Calculations on monoclinic Po2Te3 (space group C2/m) with r2SCAN+rVV10 yield a shear modulus G of 11 GPa and an elastic modulus (E) of 32 GPa. With GGA-PBEsol, we obtain for rhombohedral TiNbV3Mo (space group R3m) a shear modulus G of 52 GPa and an elastic modulus (E) of 143 GPa.